Na2Zn(CO3)2 [No. 148]
functional: r²SCAN
Zn quadrupolar coupling magnitude: 0.055 MHz
highest nuclear quadrupole resonance frequency of zinc: 0.016 MHz
principal EFG component Vzz at the C site: 3.07 ×10²¹ V/m²
EFG asymmetry parameter η at the C site: 0.00
principal EFG component Vzz at the O site: -12.9 ×10²¹ V/m²
EFG asymmetry parameter η at the O site: 0.99

EuPtGe [No. 198]
functional: r²SCAN
Ge quadrupolar coupling magnitude: 39.8 MHz
highest nuclear quadrupole resonance frequency of germanium: 6.64 MHz

Cs2Ba2NpO6 [No. 12]
functional: r2SCAN+U
Ba quadrupolar coupling magnitude: 102 MHz
highest nuclear quadrupole resonance frequency of barium: 52.5 MHz

CoNi2Zn [Pmmm]
functional: r²SCAN
Ni quadrupolar coupling magnitude: 8.30 MHz
highest nuclear quadrupole resonance frequency of nickel: 4.47 MHz
principal EFG component Vzz at the Zn site: 2.42 ×10²¹ V/m²
EFG asymmetry parameter η at the Zn site: 0.02
Zn quadrupolar coupling magnitude: 7.14 MHz
highest nuclear quadrupole resonance frequency of zinc: 2.14 MHz

CaZn2Ga4 [No. 12]
functional: r²SCAN
Zn quadrupolar coupling magnitude: 18.0 MHz
highest nuclear quadrupole resonance frequency of zinc: 5.22 MHz
principal EFG component Vzz at the Ga site: 7.63 ×10²¹ V/m²
EFG asymmetry parameter η at the Ga site: 0.14
Ga quadrupolar coupling magnitude: 31.5 MHz
highest nuclear quadrupole resonance frequency of gallium: 15.8 MHz

BiSbTeO6 [No. 163]
functional: r²SCAN
Sb quadrupolar coupling magnitude: 67.0 MHz
highest nuclear quadrupole resonance frequency of antimony: 20.1 MHz
principal EFG component Vzz at the Te site: 3.07 ×10²¹ V/m²
EFG asymmetry parameter η at the Te site: 0.00
principal EFG component Vzz at the O site: -9.13 ×10²¹ V/m²
EFG asymmetry parameter η at the O site: 0.49

BaLu2F8 [No. 12]
functional: r²SCAN
Lu quadrupolar coupling magnitude: 703 MHz
highest nuclear quadrupole resonance frequency of lutetium: 151 MHz

BeAl2S4 [I-42m]
functional: r²SCAN
Al quadrupolar coupling magnitude: 0.968 MHz
highest nuclear quadrupole resonance frequency of aluminum: 0.290 MHz
principal EFG component Vzz at the S site: -8.33 ×10²¹ V/m²
EFG asymmetry parameter η at the S site: 0.33
S quadrupolar coupling magnitude: 14.0 MHz
highest nuclear quadrupole resonance frequency of sulfur: 7.12 MHz

CsScSn2Cl8 [No. 147]
functional: r2SCAN+rVV10
Sc quadrupolar coupling magnitude: 1.37 MHz
highest nuclear quadrupole resonance frequency of scandium: 0.295 MHz
principal EFG component Vzz at the Sn site: -24.2 ×10²¹ V/m²
EFG asymmetry parameter η at the Sn site: 0.00

TlYMgBr6 [No. 163]
functional: r2SCAN+rVV10
Mg quadrupolar coupling magnitude: 0.588 MHz
highest nuclear quadrupole resonance frequency of magnesium: 0.177 MHz
principal EFG component Vzz at the Br site: -10.7 ×10²¹ V/m²
EFG asymmetry parameter η at the Br site: 0.11
Br quadrupolar coupling magnitude: 79.7 MHz
highest nuclear quadrupole resonance frequency of bromine: 39.9 MHz

Mn3Zn2N [No. 213]
functional: r²SCAN
Zn quadrupolar coupling magnitude: 2.30 MHz
highest nuclear quadrupole resonance frequency of zinc: 0.685 MHz
principal EFG component Vzz at the N site: 0.83 ×10²¹ V/m²
EFG asymmetry parameter η at the N site: 0.75
N quadrupolar coupling magnitude: 0.413 MHz
highest nuclear quadrupole resonance frequency of nitrogen: 0.387 MHz

Sc3MgPd2 [No. 123]
functional: r²SCAN
Pd quadrupolar coupling magnitude: 29.9 MHz
highest nuclear quadrupole resonance frequency of palladium: 8.98 MHz

MnGe6Se8 [No. 148]
functional: r2SCAN+rVV10
Ge quadrupolar coupling magnitude: 31.4 MHz
highest nuclear quadrupole resonance frequency of germanium: 5.23 MHz

MgV2Ir3 [No. 123]
functional: r²SCAN
V quadrupolar coupling magnitude: 1.00 MHz
highest nuclear quadrupole resonance frequency of vanadium: 0.215 MHz

distorted trirutile CrTa2O6
functional: r2SCAN+U
Ta quadrupolar coupling magnitude: 881 MHz
highest nuclear quadrupole resonance frequency of tantalum: 187 MHz

Y2MgHfN [No. 123]
functional: r²SCAN
N quadrupolar coupling magnitude: 1.12 MHz
highest nuclear quadrupole resonance frequency of nitrogen: 0.839 MHz

ZrNiIr [No. 194]
functional: r²SCAN
Ni quadrupolar coupling magnitude: 12.7 MHz
highest nuclear quadrupole resonance frequency of nickel: 6.35 MHz

Rb2PdHBr6 [C2/m]
functional: r2SCAN+rVV10
H quadrupolar coupling magnitude: 0.058 MHz
highest nuclear quadrupole resonance frequency of hydrogen: 0.044 MHz

Ba2Pt3CuGa4 [P-4m2]
functional: r²SCAN
Cu quadrupolar coupling magnitude: 23.1 MHz
highest nuclear quadrupole resonance frequency of copper: 11.6 MHz

BaLa2BeO5 [No. 14]
functional: r²SCAN
Be quadrupolar coupling magnitude: 0.212 MHz
highest nuclear quadrupole resonance frequency of beryllium: 0.119 MHz

NaEuP3O9 [No. 2]
functional: r²SCAN
Eu quadrupolar coupling magnitude: 275 MHz
highest nuclear quadrupole resonance frequency of europium: 81.0 MHz

Ti2VPtC [P4/mmm]
functional: r²SCAN
V quadrupolar coupling magnitude: 14.2 MHz
highest nuclear quadrupole resonance frequency of vanadium: 3.05 MHz
principal EFG component Vzz at the C site: -0.81 ×10²¹ V/m²
EFG asymmetry parameter η at the C site: 0.00

C16H14INS [No. 2]
functional: r2SCAN+rVV10
S quadrupolar coupling magnitude: 26.7 MHz
highest nuclear quadrupole resonance frequency of sulfur: 13.9 MHz
principal EFG component Vzz at the I site: 2.93 ×10²¹ V/m²
EFG asymmetry parameter η at the I site: 0.66
I quadrupolar coupling magnitude: 48.7 MHz
highest nuclear quadrupole resonance frequency of iodine: 13.6 MHz

Ti2NiZn [No. 99]
functional: r²SCAN
Zn quadrupolar coupling magnitude: 4.88 MHz
highest nuclear quadrupole resonance frequency of zinc: 1.46 MHz